Computed values

HISS gives substitutional iron (Fe_Ga) with additional hydrogen near the a-Al$_2$O$_3$/a-InGaZnO$_4$ heterointerface (2.3 Å into the amorphous InGaZnO4 from interface 1) (remark: one site in one model; the glass itself may hold the carrier; the same calculation in HSE06 missed its lab check) a transition level above valence band of amorphous InGaZnO4 (+1/0) of 3.25 eV.
HISS predicts that a vacant O site with NH introduced, near the interface of amorphous SiO$_2$ on amorphous InGaZnO$_4$ (1.3 Å into the amorphous InGaZnO4 from interface 1) (remark: one site in one model; a metastable level in HSE06; includes a wider rearrangement of the stack; the same calculation in HSE06 missed its lab check) has a transition level above valence band of amorphous InGaZnO4 (+1/0) of 1.47 eV.